First-principles data

When NaSn₂As₂ in R3̄m is calculated with LDA, the formation energy per atom is -0.28 eV/atom.